First-principles data

Calculations on rock salt PbSe (space group Fm-3m, #225) (element: Pb) with r²SCAN+rVV10, harmonic yield an RMS displacement of Pb along one axis at 298 K (r2SCAN) of 0.127 Å.